{"compound": "added Sn atom in a-SiBCN (8% H)", "system": "mean over cells' lowest sites", "method": "DFT-r2SCAN", "remark": "not checked against measurements; the glass is a bond-switching model; the guest binds to a flaw of the glass in some cells; a charge between them is left out, as it didn't stay on the guest; inside a band", "transition level ε(4+/2+) measured from the VBM [eV]": -0.49}
{"compound": "alpha-Al2O3", "space_group": "R-3c", "system": "Li on Al's site, net spin 2 μB at charge +2 and 1 μB at charge +1", "method": "DFT-HSE06", "transition level ε(2+/+) measured from the VBM [eV]": 0.27, "transition level ε(2+/+) measured down from the CBM [eV]": 7.84}
{"compound": "zinc-blende InP", "space_group": "F-43m", "system": "W on In's site, net spin 2 μB at charge +1 and 1 μB at charge 0", "method": "DFT-r2SCAN", "remark": "this method missed its lab check", "transition level ε(+/0) measured from the VBM [eV]": 0.98, "transition level ε(+/0) measured down from the CBM [eV]": 0.05}
{"compound": "bixbyite yttrium oxide", "system": "Ca atom occupying an Y lattice site (Ca_Y), on the Y site with 6 O neighbours at a mean 2.28 Å, net spin 1 μB at charge 0 and 0 μB at charge -1", "method": "DFT-HSE06", "remark": "the same atoms are lower as another defect", "transition level ε(0/-) measured from the VBM [eV]": 0.61, "transition level ε(0/-) measured down from the CBM [eV]": 5.05}
{"compound": "an extra Mo atom in amorphous ZrO2", "system": "mean over cells' lowest sites", "method": "DD-PBE0 on r2SCAN geometries", "remark": "not checked against measurements; a learned potential made the glass; charge or spin leaves the guest in some cells", "transition level ε(3+/2+) measured from the VBM [eV]": 4.06}
{"compound": "cubic cadmium sulfide", "space_group": "F-43m", "system": "Be atom occupying a Cd lattice site (Be_Cd)", "method": "DFT-HSE06", "remark": "a charge may not be stable", "transition level ε(2+/0) measured from the VBM [eV]": 0.05, "transition level ε(2+/0) measured down from the CBM [eV]": 2.06}
{"compound": "magnesium aluminate spinel", "space_group": "Fd-3m", "system": "interstitial Fe (Fe_i)", "method": "r2SCAN with HSE06 band edges", "remark": "a lower state may be missing; less sure for a partly filled d or f shell; the host's gap may be too narrow", "transition level ε(2+/+) measured from the VBM [eV]": 4.77, "transition level ε(2+/+) measured down from the CBM [eV]": 2.41, "transition level ε(+/0) measured from the VBM [eV]": 6.23, "transition level ε(+/0) measured down from the CBM [eV]": 0.96, "transition level ε(0/-) measured from the VBM [eV]": 6.70, "transition level ε(0/-) measured down from the CBM [eV]": 0.49}
{"compound": "rutile TiO2", "space_group": "P42/mnm", "system": "Au on Ti's site, net spin 0 μB at charge +1 and 1 μB at charge 0", "method": "DFT-r2SCAN", "remark": "one charge is never the lowest (negative U); depends on the cell's size; a lower state was found; this method missed its lab check", "transition level ε(+/0) measured from the VBM [eV]": 1.15, "transition level ε(+/0) measured down from the CBM [eV]": 1.06}
{"compound": "ferroelectric lithium tantalate", "space_group": "R3c", "system": "Ce atom occupying a Li lattice site (Ce_Li)", "method": "DFT-HSE06", "remark": "a less sure level; less sure for a partly filled d or f shell; the host's gap is unsure; not checked against measurements", "transition level ε(3+/2+) measured from the VBM [eV]": 2.87, "transition level ε(3+/2+) measured down from the CBM [eV]": 2.55}
{"compound": "wurtzite AlN", "space_group": "P63mc", "system": "Mg on Al's site next to a vacancy of Al, net spin 2 μB at charge -2 and 1 μB at charge -3", "method": "DFT-HSE06", "remark": "the pair isn't bound at some charges", "transition level ε(2-/3-) measured from the VBM [eV]": 2.88, "transition level ε(2-/3-) measured down from the CBM [eV]": 2.71}
{"compound": "cubic ordered Ga0.25Al0.75P", "space_group": "P-43m", "system": "Ca atom occupying a Ga lattice site (Ca_Ga), an ordered alloy", "method": "r2SCAN with HSE06 band edges + a polaron self-interaction correction", "remark": "not converged with the cell's size; may be too deep; this method missed its lab check", "transition level ε(0/-) measured from the VBM [eV]": 0.52, "transition level ε(0/-) measured down from the CBM [eV]": 1.79}
{"compound": "added Ru atom in a-GeSe", "system": "mean over cells' lowest sites", "method": "r2SCAN+rVV10 on r2SCAN geometries", "remark": "not checked against measurements; a learned potential made the glass; charge or spin leaves the guest in some cells; inside a band", "transition level ε(4+/3+) measured from the VBM [eV]": -0.19, "transition level ε(3+/2+) measured from the VBM [eV]": -0.02}